[r2SCAN+rVV10] C14H14ClNO6 (space group P-1, No. 2): E above hull = 237 meV per atom, cohesive energy = 4.93 eV/atom, ρ = 1.64 g cm⁻³
[r2SCAN shifted to the HSE06 gap] ScCm2TaO7 (space group Imma, No. 74): photon energy hν at the 1 per micron onset of direct absorption = 4.60 eV, calculated absorption onset relative to the band gap = 0.29 eV, photon energy hν at the 10 per micron onset of direct absorption = 5.34 eV, coefficient of direct absorption for 589 nm light = 0.00 per μm, ideal PCE at 0.5 μm absorber thickness (direct transitions only) = 0.0 %
[DFT-r2SCAN] Pd4Ag7Au (space group P-1): Pd 4d electron count per atom (filled states) = 9.5, band center ε_4d − EF of occupied Pd states = -2.08 eV, Ag 4d electron count per atom (filled states) = 9.9, band center ε_4d − EF of occupied Ag states = -4.52 eV, Au 5d electron count per atom (filled states) = 9.8, band center ε_5d − EF of occupied Au states = -4.33 eV
[r2SCAN+SOC] C13H11N3O7 (space group P21, No. 4): valence-band spin-splitting energy = 0.00 meV, conduction band spin-splitting energy = 0.00 meV